Calculated properties

C8H9NOSe (P-1), under 1.5 GPa by r2SCAN+D3(BJ) (remark: doubtful) -> mean electron effective mass 3.39 m_e
Cd2SeTe (P4/nmm) by mTASK -> density of states within about 0.2 eV of the Fermi level 0.115 states/eV per atom